Formula & Space group & System & Functional & Remark & Result \\
\hline
Hg2STe & Cm & - & DFT (r2SCAN) & - & mass per unit volume 7.606 g/cm3; average nearest-neighbor distance 2.636 angstrom; lattice parameter along the a axis 29.01 angstrom; length of lattice vector b 4.426 angstrom; length of lattice vector c 7.658 angstrom; lattice angle β of the conventional cell 94.92 degrees \\
BaSrZr2O6 & Amm2 & -1.2% uniaxial strain along [001] & DFT-PBEsol & - & average volume per atom 14 A^3/atom \\
Mg4As2O9 & P-3c1 & P-3c1 order with 50% unlike pairs & DFT (r2SCAN) & doubtful: it includes the strain energy of another functional's geometry & heat of formation -2.3 eV per atom \\
monoclinic Co3Ni4Fe & P2/m & - & SevenNet-0 (machine-learned potential) & - & isotropic shear modulus μ (Hill approximation) 58.21 GPa; polycrystalline Young's modulus (Hill) 156.8 GPa; Hill-averaged Poisson ratio 0.347; v_L (polycrystal) 5.284 km/s; transverse acoustic velocity v_T in polycrystalline form 2.558 km/s; Debye temperature (elastic) 385.9 K \\
wurtzite CdSe & P63mc & +0.5% uniaxial strain along [0001] & DFT-PBE & - & strain energy per atom 0.082 meV per atom; stress along the uniaxial loading direction (positive for tension) 0.274 GPa \\
monoclinic Ti3PtSi4 & Pm & -4.5% axial strain along [001] at fixed cross-section & RPBE & - & N(E) within ~0.2 eV of E_F 0.609 states/eV per atom \\
WTiS3Se & - & sheet & DFT (r2SCAN) & doubtful & WF 6.2 eV \\
orthorhombic TiCoPtCu & Pmmm & keeping the TiCoPtAl lattice & DFT-PBEsol & - & average nearest-neighbor distance 2.599 angstrom; ⟨d⟩ from the Cu site to its 12 NNs 2.678 angstrom \\